Ba2AlO3F (P4/nmm)
functional: r2SCAN meta-GGA
valence-band hole effective mass within the ab plane: 0.97 mₑ